| compound | system | method | remark | result |
|---|---|---|---|---|
| amorphous indium-gallium oxide (1:1 In:Ga) | O atom (bonded to 4 In at 2.12 to 2.42 Å), pristine structure from quench run 4 | r2SCAN | such values missed their lab check; a learned potential made the glass | C_Q(¹⁷O) 1.82 MHz; EFG asymmetry parameter η 0.27 |
| P21/c ZrO<sub>2</sub> with 12.5% of the cations replaced by Gd and 12.5% by Ta | zero external stress, random alloy modelled by one Zr<sub>24</sub>Gd<sub>4</sub>Ta<sub>4</sub>O<sub>64</sub> SQS | r²SCAN+rVV10 | - | mass density ρ 6.713 g/cm^3; effective infrared-active mode frequency 333 cm^-1 |
| polar orthorhombic (Pca21) Hf0.5Zr0.5O2 with Gd on 12.5% of the cation sites, Ti on 6.25% of the cation sites and compensating vacancies on 3.12% of the O sites | stress-free, one quasi-random Hf13Zr13Gd4Ti2O62 cell, single domain, axis 1 the long one and 3 along the polarization as counted from fluorite | LDA | not checked against measurements; the polar phase is strongly distorted | e33 piezoelectric coefficient -0.79 C/m²; e31 piezoelectric coefficient -0.32 C/m²; e32 piezoelectric coefficient -0.58 C/m²; e15 piezoelectric coefficient 0.08 C/m²; e24 piezoelectric coefficient 0.76 C/m² |
| aqueous Si-Ge scission with HF as the etching species (SiHF<sub>2</sub>-GeH<sub>3</sub> cluster for SiGe) | extra explicit waters: 3, etchant: 1 M, mechanism: associative | PBE0-D3(BJ)/SMD//B3LYP-D4 | this method missed its lab check; the change with temperature is unreliable; ωB97M-V's barriers for Ge and SiGe are far above those from measured etch rates | log₁₀(k<sub>TST</sub>/s⁻¹) per bond (80 °C, [etchant] = 1 M) 1.7 |
| PtSi growth on Si-terminated PtSi(011) (unit cell with b < a < c) by thermal ALD with Pt(CH<sub>2</sub>CHCH<sub>2</sub>)<sub>2</sub> dosed first and Si<sub>3</sub>H<sub>8</sub> second | doses: 10 Pa for 2 s then 100 Pa for 10 s, with 5 s purges | a mean-field microkinetic model on r²SCAN+rVV10//rev-vdW-DF2 (worse than guessing on published processes) | this model missed its lab check; growth from the precursor alone may be false; the model has no sink for the precursor's carbon, so any that stays limits growth; saturation is unsure, as dense layers rebuild the surface; no growth of PtSi, with solid C favoured; that may be false, as this functional puts deposition too far uphill; a gap in growth may be false, as a full layer can jam in the model | net areal density of Pt atoms added per cycle at 200 °C 0.00 atoms/nm²; net areal density of Si atoms added per cycle at 200 °C 0.00 atoms/nm²; net areal density of Pt atoms added per cycle at 300 °C 0.00 atoms/nm²; net areal density of Si atoms added per cycle at 300 °C 0.00 atoms/nm² |
| bare TiN(100) | reaction SiMe3Cl → SiMe3* + Cl* (SiMe3Cl = chlorotrimethylsilane), 1.16 nm² cell, gas at 10 Pa | transition-state theory on r²SCAN+rVV10 | this method missed its lab check on sticking probabilities; its electronic state is in doubt | Arrhenius activation energy for reaction from the adsorbed state (250 °C) 0.85 eV; log₁₀ of the Arrhenius prefactor for the surface reaction starting from the adsorbed state, in s⁻¹, at 250 °C 12.4; base-10 logarithm of the unimolecular rate constant from the adsorbed state in s⁻¹ at 250 °C 4.2; log10 of the backward rate constant (s⁻¹) at 250 °C 1.5; log10(r<sub>fwd</sub> / s⁻¹) per site at 250 °C, reverse reaction neglected -1.8 |
| gas-phase ligand exchange Pt(acac)2 + BH3 → PtH(acac) + BH2OC(CH3)(CHC(CH3)(O)) | acac: acetylacetonate | ωB97M-V//ωB97X-D3(BJ) | not checked against measurements | activation enthalpy ΔH‡ at 298 K for the singlet pathway from isolated reactants 24.2 kJ mol⁻¹ |
| O-loss step CH<sub>3</sub>C(O)CHC(CH<sub>2</sub>)O* → CH<sub>3</sub>C(O)CHCCH<sub>2</sub>* + O* on the ScSi(010) slab (Sc/Si-terminated, bulk cell edges c < a < b) | - | harmonic transition-state theory on RPBE//rev-vdW-DF2 | the program warned about an electronic state | log10 of the rate constant of the forward reaction in s⁻¹ at 200 °C -3.3; log10 of the rate constant of the forward reaction in s⁻¹ at 300 °C -0.5; log10 of the rate constant of the forward reaction in s⁻¹ at 400 °C 1.5; lg(k<sub>rev</sub>/s⁻¹) at 300 °C, site-normalised, unit coverages -2.5 |